We ran HISS on wurtzite-derived MoZn3N4 and found that its calculated widest gap near the Fermi level is 3.911 eV and its calculated gap between filled and empty levels is 3.911 eV.